Computed values

## CuInP₂S₆-type monolayer of AgBiP₂Se₆, nonpolar reference, at the polar phase's lattice
PBEsol results
remark: not checked against measurements
relative energy with respect to the polar structure: 42.31 meV per 10-atom cell

## a CuInP2S6-type monolayer of AgBiP2S6, in a form that is antipolar, with alternate rows of cells reversed, on the polar form's lattice
LDA results
remark: not checked against measurements
relative energy with respect to the polar structure: 12.6 meV per 10-atom cell

## a CuInP2S6-type monolayer of CuYP2Se6, in a form that is antipolar, with alternate rows of cells reversed, on the polar form's lattice
r2SCAN+rVV10 results
remark: not checked against measurements
relative energy with respect to the polar structure: -27.1 meV per 10-atom cell